Simulation summary

C$_{2}$CuNZr$_{4}$ (11$\bar{2}$0) (R$\bar{3}$m, rhombohedral), 6.6 Å thick layer by SOGGA → computed band gap 0.0 eV